Calculated properties

We ran r2SCAN on Nb on Hf's site next to Si on Hf's site in monoclinic HfO2 in P21/c (charge 0, C1 symmetry, local vibrational mode: the 2nd highest of 2, mainly a stretch of O-Si) (remark: may lie within the host's longitudinal optical band) and found that its mode kinetic energy fraction on O at 1.66 Å from the defect's Si is 0.59, its KE(defect Si)/KE(mode) is 0.24 and its mode kinetic energy fraction on O at 1.71 Å from the defect's Si is 0.04.
When a Ga atom (bonded to 4 O; to 5 O without the defect; 2.36 Å from the defect) at an O vacancy (charge +2; the missing O was bonded to 3 Ga; nearest metals Ga at 2.4 Å, Ga at 2.5 Å, Ga at 2.7 Å, Ga at 3.1 Å and Ga at 3.7 Å) in amorphous Ga₂O₃ is calculated with HSE06 on r2SCAN geometries (remark: such values missed their lab check; a learned potential made the glass; includes a lasting rearrangement of the glass), the ⁷¹Ga quadrupolar coupling constant C_Q is 17.2 MHz.